Simulation summary

crystal, symmetry, case, theory, remark, Seebeck coefficient at 600 K (doping 1e+18 per cm³) [μV/K], Seebeck coefficient at 600 K (doping 1e+19 per cm³) [μV/K], Seebeck coefficient at 600 K (doping 1e+20 per cm³) [μV/K], Seebeck coefficient at 600 K (doping 1e+21 per cm³) [μV/K]
tetragonal AgCuGa2Se4, I-4, p-type transport, HSE06+SOC, -, 609, 413, 234, 107
monoclinic NbP2, C2/m, p-type transport, r2SCAN+SOC, "The undoped crystal's own electrons and holes change the coefficient by 10 μV/K or more up to 10²⁰ per cm³ at 300 K, up to 10²¹ at 600 K and up to 10²¹ at 900 K, and the second set's often at heavier doping and lower temperature too. Those values, of which some even have their sign reversed, hang on the overlap, and on giving electrons and holes the same relaxation time. r2SCAN can close a real gap. HSE06 gives these bands no gap", 14, 17, 38, 58
monoclinic Na2SnTeO6, P2_1/c, p-type transport, r2SCAN+SOC, -, 833, 635, 436, 240
defect chalcopyrite CdAl2S4, I-4, holes, r2SCAN+SOC, -, 827, 629, 431, 233